We ran PET-MAD-S 1.6 (machine-learned potential) on La4Ir8Si7Ge (I-42m) and found that its polycrystalline shear modulus in the Voigt-Reuss-Hill approximation is 55.54 GPa, its modulus of elasticity (Hill average) is 146.9 GPa, its frequency of the highest optical mode at Γ in the computed cell is 361.4 cm^-1, its energy of mixing ΔE_mix (reference states: LaIr2Ge2 and LaIr2Si2, both in space group P4/nmm) is -4.066 meV per atom, its Hill-averaged Poisson ratio is 0.322 and its vL (polycrystal) is 4.376 km/s. When SnInCu (#166) is calculated with PET-OMat-S (machine-learned potential), the polycrystalline shear modulus in the Voigt-Reuss-Hill approximation is 21.17 GPa, the modulus of elasticity (Hill average) is 56.37 GPa, the single-crystal elastic constant C11 is 81.38 GPa, the single-crystal elastic constant C12 is 42.57 GPa, the single-crystal elastic constant C13 is 42.69 GPa and the single-crystal elastic constant C33 is 82.48 GPa. When Pb2GeTe2Se (#15) is calculated with PET-OMAD-S (machine-learned potential), the polycrystalline shear modulus in the Voigt-Reuss-Hill approximation is 24.05 GPa, the modulus of elasticity (Hill average) is 61.26 GPa, the frequency of the highest optical mode at Γ in the computed cell is 133.5 cm^-1, the Hill-averaged Poisson ratio is 0.273, the vL (polycrystal) is 3.144 km/s and the polycrystalline transverse sound velocity is 1.756 km/s. When Ba2Ag2S2Se (C2/m) is calculated with PET-OMat-S+D3(BJ) (machine-learned potential), the polycrystalline shear modulus in the Voigt-Reuss-Hill approximation is 18.49 GPa, the modulus of elasticity (Hill average) is 48.68 GPa, the Hill-averaged Poisson ratio is 0.316, the vL (polycrystal) is 3.580 km/s, the polycrystalline transverse sound velocity is 1.856 km/s and the Debye temperature (elastic) is 203.7 K. We ran MACE-MPA-0 (machine-learned potential) on Sn3CdTe4 (#123) and found that its polycrystalline shear modulus in the Voigt-Reuss-Hill approximation is 19.51 GPa, its modulus of elasticity (Hill average) is 50.03 GPa, its single-crystal elastic constant C11 is 62.27 GPa, its single-crystal elastic constant C12 is 35.86 GPa, its single-crystal elastic constant C13 is 16.63 GPa and its single-crystal elastic constant C33 is 82.11 GPa. We ran MACE-MPA-0 (machine-learned potential) on AlCr5 (#123) and found that its polycrystalline shear modulus in the Voigt-Reuss-Hill approximation is 103.7 GPa, its modulus of elasticity (Hill average) is 259.0 GPa, its single-crystal elastic constant C11 is 370.7 GPa, its single-crystal elastic constant C12 is 80.04 GPa, its single-crystal elastic constant C13 is 92.32 GPa and its single-crystal elastic constant C33 is 286.3 GPa. When MoW6 (#12) is calculated with EAM (force field), the polycrystalline shear modulus in the Voigt-Reuss-Hill approximation is 154.0 GPa, the modulus of elasticity (Hill average) is 394.9 GPa, the Hill-averaged Poisson ratio is 0.282, the vL (polycrystal) is 5.322 km/s, the polycrystalline transverse sound velocity is 2.930 km/s and the Debye temperature (elastic) is 387.0 K. We ran PET-MAD-S 1.6 (machine-learned potential) on Ir5InAl4 (P4/mmm) and found that its polycrystalline shear modulus in the Voigt-Reuss-Hill approximation is 103.0 GPa, its modulus of elasticity (Hill average) is 263.2 GPa, its single-crystal elastic constant C11 is 337.4 GPa, its single-crystal elastic constant C12 is 109.3 GPa, its single-crystal elastic constant C13 is 149.4 GPa and its single-crystal elastic constant C33 is 280.2 GPa. We ran PET-OMat-S (machine-learned potential) on Pd2NiCoZr2Ge3 (#38) and found that its polycrystalline shear modulus in the Voigt-Reuss-Hill approximation is 41.26 GPa, its modulus of elasticity (Hill average) is 113.2 GPa, its frequency of the highest optical mode at Γ in the computed cell is 263.4 cm^-1, its Hill-averaged Poisson ratio is 0.371, its vL (polycrystal) is 4.870 km/s and its polycrystalline transverse sound velocity is 2.202 km/s. We ran PET-MAD-S 1.6+D3(BJ) (machine-learned potential) on MoWS3Te (#8) and found that its polycrystalline shear modulus in the Voigt-Reuss-Hill approximation is 32.54 GPa, its modulus of elasticity (Hill average) is 81.10 GPa and its Hill-averaged Poisson ratio is 0.246. We ran EAM (force field) on Ni2PdCo2 (#166) and found that its polycrystalline shear modulus in the Voigt-Reuss-Hill approximation is 58.13 GPa, its modulus of elasticity (Hill average) is 155.8 GPa, its single-crystal elastic constant C11 is 264.1 GPa, its single-crystal elastic constant C12 is 124.8 GPa, its single-crystal elastic constant C13 is 102.5 GPa and its single-crystal elastic constant C33 is 276.4 GPa. When HfCu2Tl2Se4 (#12) is calculated with PBEsol, the polycrystalline shear modulus in the Voigt-Reuss-Hill approximation is 21.59 GPa, the modulus of elasticity (Hill average) is 56.03 GPa, the Hill-averaged Poisson ratio is 0.297, the vL (polycrystal) is 2.969 km/s, the polycrystalline transverse sound velocity is 1.595 km/s and the Debye temperature (elastic) is 188.1 K. We ran PET-MAD-S 1.6 (machine-learned potential) on Ti3Zr3GeSi2 (#189) and found that its polycrystalline shear modulus in the Voigt-Reuss-Hill approximation is 67.09 GPa, its modulus of elasticity (Hill average) is 168.6 GPa, its single-crystal elastic constant C11 is 203.5 GPa, its single-crystal elastic constant C12 is 69.79 GPa, its single-crystal elastic constant C13 is 83.69 GPa and its single-crystal elastic constant C33 is 161.0 GPa. When Pb5SSe2Te2 (#12) is calculated with PET-MAD-S 1.6 (machine-learned potential), the polycrystalline shear modulus in the Voigt-Reuss-Hill approximation is 22.17 GPa, the modulus of elasticity (Hill average) is 57.12 GPa, the single-crystal elastic constant C11 is 72.72 GPa, the single-crystal elastic constant C12 is 25.42 GPa, the single-crystal elastic constant C13 is 36.35 GPa and the single-crystal elastic constant C33 is 62.89 GPa. When W2TiZr3Si4 (#38) is calculated with PET-OMAD-S (machine-learned potential), the polycrystalline shear modulus in the Voigt-Reuss-Hill approximation is 97.25 GPa, the modulus of elasticity (Hill average) is 244.1 GPa, the frequency of the highest optical mode at Γ in the computed cell is 467.5 cm^-1, the energy of mixing ΔE_mix (reference states: Ti2WSi2 and Zr2WSi2, both in space group P4/mbm) is 16.43 meV per atom, the Hill-averaged Poisson ratio is 0.255 and the vL (polycrystal) is 5.983 km/s. When Ni7PdFe4 (#2) is calculated with PET-OMat-S (machine-learned potential), the polycrystalline shear modulus in the Voigt-Reuss-Hill approximation is 73.59 GPa, the modulus of elasticity (Hill average) is 192.8 GPa, the Hill-averaged Poisson ratio is 0.310, the vL (polycrystal) is 5.485 km/s, the polycrystalline transverse sound velocity is 2.878 km/s and the Debye temperature (elastic) is 424.1 K. When ZnAl2Ga2RuSc3 (#38) is calculated with PET-MAD-S 1.6 (machine-learned potential), the polycrystalline shear modulus in the Voigt-Reuss-Hill approximation is 54.82 GPa, the modulus of elasticity (Hill average) is 136.2 GPa, the frequency of the highest optical mode at Γ in the computed cell is 371.1 cm^-1, the energy of mixing ΔE_mix (reference states: Sc3RuGa2Al3 and Sc3RuGa2Zn3, both in space group P-62m) is -6.350 meV per atom, the Hill-averaged Poisson ratio is 0.242 and the vL (polycrystal) is 5.530 km/s. When In3MgLa3Sr (#160) is calculated with PET-MAD-S 1.6 (machine-learned potential), the polycrystalline shear modulus in the Voigt-Reuss-Hill approximation is 15.71 GPa, the modulus of elasticity (Hill average) is 41.63 GPa, the frequency of the highest optical mode at Γ in the computed cell is 170.7 cm^-1, the energy of mixing ΔE_mix (reference states: La4MgIn3 and Sr4MgIn3, both in space group R-3m) is -8.791 meV per atom, the Hill-averaged Poisson ratio is 0.325 and the vL (polycrystal) is 3.243 km/s. When PbGeI4 (#12) is calculated with rVV10, the polycrystalline shear modulus in the Voigt-Reuss-Hill approximation is 8.06 GPa, the modulus of elasticity (Hill average) is 21.03 GPa and the Hill-averaged Poisson ratio is 0.305. We ran PET-OMat-S (machine-learned potential) on Al4Au8CaSr3 (#44) and found that its polycrystalline shear modulus in the Voigt-Reuss-Hill approximation is 25.14 GPa, its modulus of elasticity (Hill average) is 65.66 GPa, its frequency of the highest optical mode at Γ in the computed cell is 288.1 cm^-1, its energy of mixing ΔE_mix (reference states: CaAu2Al and SrAu2Al, both in space group P63/mmc) is 7.394 meV per atom, its Hill-averaged Poisson ratio is 0.306 and its vL (polycrystal) is 3.221 km/s. We ran EAM (force field) on Mo3W4Ta4 (#12) and found that its polycrystalline shear modulus in the Voigt-Reuss-Hill approximation is 109.9 GPa, its modulus of elasticity (Hill average) is 287.4 GPa, its Hill-averaged Poisson ratio is 0.308, its vL (polycrystal) is 4.976 km/s, its polycrystalline transverse sound velocity is 2.623 km/s and its Debye temperature (elastic) is 342.9 K. When GaRh3 (#59) is calculated with PET-OMat-S (machine-learned potential), the polycrystalline shear modulus in the Voigt-Reuss-Hill approximation is 61.94 GPa, the modulus of elasticity (Hill average) is 169.1 GPa, the Hill-averaged Poisson ratio is 0.365, the vL (polycrystal) is 5.123 km/s, the polycrystalline transverse sound velocity is 2.364 km/s and the Debye temperature (elastic) is 327.6 K. We ran PET-MAD-S 1.6 (machine-learned potential) on CaPt2Ga2 (P4/nmm) and found that its polycrystalline shear modulus in the Voigt-Reuss-Hill approximation is 20.64 GPa, its modulus of elasticity (Hill average) is 57.71 GPa, its single-crystal elastic constant C11 is 113.0 GPa, its single-crystal elastic constant C12 is 68.97 GPa, its single-crystal elastic constant C13 is 104.2 GPa and its single-crystal elastic constant C33 is 147.3 GPa. We ran rigid-ion Morse (force field) on ZnMgSiO4 (#8) and found that its polycrystalline shear modulus in the Voigt-Reuss-Hill approximation is 30.32 GPa, its modulus of elasticity (Hill average) is 83.82 GPa, its Hill-averaged Poisson ratio is 0.382, its vL (polycrystal) is 6.440 km/s, its polycrystalline transverse sound velocity is 2.812 km/s and its Debye temperature (elastic) is 422.0 K. When VTi2N3 (#11) is calculated with PET-OMAD-S (machine-learned potential), the polycrystalline shear modulus in the Voigt-Reuss-Hill approximation is 141.2 GPa, the modulus of elasticity (Hill average) is 360.9 GPa, the Hill-averaged Poisson ratio is 0.278, the vL (polycrystal) is 8.901 km/s, the polycrystalline transverse sound velocity is 4.935 km/s and the Debye temperature (elastic) is 786.5 K. When ordered In0.5Ga0.5S (#15) is calculated with PET-OMAD-S (machine-learned potential), the polycrystalline shear modulus in the Voigt-Reuss-Hill approximation is 10.35 GPa, the modulus of elasticity (Hill average) is 27.03 GPa, the Hill-averaged Poisson ratio is 0.306, the vL (polycrystal) is 2.884 km/s, the polycrystalline transverse sound velocity is 1.525 km/s and the Debye temperature (elastic) is 177.9 K. We ran PET-OMAD-S (machine-learned potential) on PdSrSi3 (#107) and found that its polycrystalline shear modulus in the Voigt-Reuss-Hill approximation is 43.06 GPa, its modulus of elasticity (Hill average) is 111.4 GPa, its single-crystal elastic constant C11 is 129.8 GPa, its single-crystal elastic constant C12 is 73.18 GPa, its single-crystal elastic constant C13 is 64.27 GPa and its single-crystal elastic constant C33 is 143.6 GPa. When GaRu4Nb3 (#166) is calculated with PET-MAD-S 1.6 (machine-learned potential), the polycrystalline shear modulus in the Voigt-Reuss-Hill approximation is 66.43 GPa, the modulus of elasticity (Hill average) is 178.8 GPa, the single-crystal elastic constant C11 is 279.5 GPa, the single-crystal elastic constant C12 is 141.2 GPa, the single-crystal elastic constant C13 is 147.7 GPa and the single-crystal elastic constant C33 is 306.5 GPa. We ran PET-OMat-S (machine-learned potential) on Ni2Cu4Pt (#2) and found that its polycrystalline shear modulus in the Voigt-Reuss-Hill approximation is 61.56 GPa, its modulus of elasticity (Hill average) is 165.1 GPa, its frequency of the highest optical mode at Γ in the computed cell is 239.5 cm^-1, its energy of mixing ΔE_mix (reference states: PtNi6 and PtCu6, both in space group R-3) is 14.86 meV per atom, its Hill-averaged Poisson ratio is 0.341 and its vL (polycrystal) is 4.788 km/s. We ran PET-MAD-S 1.6 (machine-learned potential) on Cd4SeSPo2 (#82) and found that its polycrystalline shear modulus in the Voigt-Reuss-Hill approximation is 13.12 GPa, its modulus of elasticity (Hill average) is 35.72 GPa, its frequency of the highest optical mode at Γ in the computed cell is 244.1 cm^-1, its energy of mixing ΔE_mix (reference states: Cd2SPo and Cd2SePo, both in space group I-42d) is 0.260 meV per atom, its Hill-averaged Poisson ratio is 0.361 and its vL (polycrystal) is 3.092 km/s. When Al2SrBa2As4 (#12) is calculated with PBEsol, the polycrystalline shear modulus in the Voigt-Reuss-Hill approximation is 24.27 GPa, the modulus of elasticity (Hill average) is 60.97 GPa, the Hill-averaged Poisson ratio is 0.256, the vL (polycrystal) is 3.912 km/s, the polycrystalline transverse sound velocity is 2.240 km/s and the Debye temperature (elastic) is 246.0 K. We ran PET-MAD-S 1.6 (machine-learned potential) on Ga2Mg3Bi3 (Fmmm) and found that its polycrystalline shear modulus in the Voigt-Reuss-Hill approximation is 13.71 GPa, its modulus of elasticity (Hill average) is 37.11 GPa, its frequency of the highest optical mode at Γ in the computed cell is 198.1 cm^-1, its Hill-averaged Poisson ratio is 0.354, its vL (polycrystal) is 2.929 km/s and its polycrystalline transverse sound velocity is 1.393 km/s.